Computed values

* aminated m-HfO2(001) with 3.8 bridging NH2/nm² and 3.8 bridging OH/nm², F atom (bonded to Mo; accepting an H bond from N, accepting an H bond from O; one of 4 alike) of intact adsorbed MoF6, surface concentration Γ = 0.95 nm⁻²: r2SCAN ΔSCF on r2SCAN+rVV10 geometries (remark: its lab check passed, but had no case like this; the surface is metastable, as it has a lower form; at best metastable, as a reacted form is lower) EB(F 1s) (adsorbate-free surface E_vac = 0, calibrated to one experimental line) 689.51 eV